V_O–S complex near the a-SiO2/a-InGaZnO4 interface, z = 1.3 Å into amorphous InGaZnO4, with z = 0 at interface 1 by DFT-HSE06 (remark: one site in one model; shallow levels aren't counted; the passivant doesn't stay bonded at the defect; includes a wider rearrangement of the stack; a more oxidized form may be more stable; its depth differs with its charge) → stable charge with the Fermi level at the VBM of amorphous InGaZnO4 6 e
amorphous Si3N4 surface bearing 4.3 F nm⁻² and 4.3 NH nm⁻², O atom (in C2H3O2; bonded to C, and to Si of the surface) of reacted acetic acid (split into C2H3O2 (on Si) and H (on N)), areal coverage of 0.86 per square nanometer by r2SCAN+rVV10 (remark: one small patch, and a learned potential made the glass; the surface is metastable, as it has a lower form; other products may be lower) → bond length O-C 1.30 Å, bond length O-Si (to the surface) 1.80 Å, height above the adsorbate-free surface's top heavy atom 0.0 Å
a-InGaZnO4 functionalized with OH at 6.9 groups/nm², C atom (in a molecule with no bond to the surface; bonded to 3 H and C; one of 4 alike) of intact adsorbed SiH3(NiPr2), areal coverage of 0.86 per square nanometer by r2SCAN ΔSCF on r2SCAN+rVV10 geometries (remark: not checked against measurements; one small patch, and a learned potential made the glass; the surface is metastable, as it has a lower form) → core-level C 1s binding-energy shift (relative to C bonded to 3 H and C in gaseous SiH3(NiPr2)) -0.62 eV, initial-state part of the C 1s shift (relative to C bonded to 3 H and C in gaseous SiH3(NiPr2)) 0.31 eV, final-state (screening) part of the C 1s shift (relative to C bonded to 3 H and C in gaseous SiH3(NiPr2)) -0.93 eV
CW2 (P-31m), bound N–vacancy pair, with the vacancy on the C site,, energetically most favorable C site, N adjacent to 6 W by DFT-r2SCAN → Bader charge of N -1.68 e, Bader volume of N 8.5 Å³
thermal ABC-type ALD of WSi2 (A = WCl6, B = SiCl4, C = H2) on Si-terminated tetragonal WSi2(112), doses: 10 Pa for 2 s then 100 Pa for 10 s then 100 Pa for 10 s, with 5 s purges by a mean-field microkinetic model on optB88-vdW//rev-vdW-DF2 (worse than guessing on published processes) (remark: this model missed its lab check; some by-products' volatility is assumed; saturation is unsure, as dense layers rebuild the surface; no growth of WSi2; that may be false, as this functional puts deposition too far uphill) → net Si growth per cycle (300 °C) -0.0055 atoms/nm²
ZrO2 (polar orthorhombic, No. 29) doped with Al and Ta on 6.25% and 6.25% of the cation sites respectively, -2% biaxial strain relative to the polar phase's (001) plane, lowest-energy orientation for this phase, one Zr28Al2Ta2O64 SQS cell by r2SCAN+rVV10 → mean Bader charge of Al 2.60 e, mean Bader charge of Zr 2.69 e, mean Bader charge of Ta 3.03 e, mean Bader charge of O -1.35 e
O interstitial (O_i) near the interface, o-Hf0.5Zr0.5O2(100) on a-SiO2, 0.4 Å into the orthorhombic Hf0.5Zr0.5O2 from interface 2, bonded to 1 Hf + 1 Si + 1 Zr at charge +2, bonded to 1 Hf + 1 Si + 1 Zr at charge -2 by HISS (remark: one site in one model; its rebonding leaves an atom further out short of a bond; the defect moves or rebonds away from this site; its depth differs with its charge; the same calculation in HSE06 missed its lab check) → transition level above valence band of orthorhombic Hf0.5Zr0.5O2 (+2/+1) 1.73 eV
Si(111) with a monolayer of F in on-top sites (one per top-layer Si), recoil ejection of Si from the surface, outward normal recoil of Si (4 Si-Si surface bonds, depth 2.36 Å below the top atom), cell area 1.15 nm², 0 K by r2SCAN molecular dynamics (remark: not checked against measurements) → outward kinetic energy left to the Si once it has escaped (estimated after a recoil of 13.01 eV) 0.05 eV